SrNb2C2 (space group P2/m), biaxial ε∥ = +1%, (010) plane; r2SCAN; lattice constant a 5.081 Å; lattice constant b 3.251 Å; lattice constant c 5.861 Å; density 5.535 g/cm³; mean distance to the nearest neighbour 2.231 Å; shortest distance from C to its first shell of neighbours 2.017 Å
Ti8C5 (space group R-3m), biaxial ε∥ = -1.2%, (0001) plane; PBE; lattice constant a 6.061 Å; lattice constant c 14.97 Å; density 4.635 g/cm³; mean distance to the nearest neighbour 2.106 Å; shortest distance from C to its first shell of neighbours 2.097 Å; longest distance from C to its first shell of neighbours 2.151 Å [lab value: unstrained Ti8C5 (trigonal ordered, R-3m): a = 6.115, c = 14.9 Å]
CuGaSeTe (space group I2_12_12_1); PBEsol; lattice constant a 5.777 Å; lattice constant b 5.792 Å; lattice constant c 11.51 Å; density 5.864 g/cm³; mean distance to the nearest neighbour 2.452 Å
In2Al2N3P (space group Pmm2), biaxial ε∥ = +0.75%, (001) plane; r2SCAN; lattice constant a 3.451 Å; lattice constant b 3.561 Å; lattice constant c 9.749 Å; density 4.944 g/cm³; mean distance to the nearest neighbour 2.054 Å; shortest distance from N to its first shell of neighbours 1.939 Å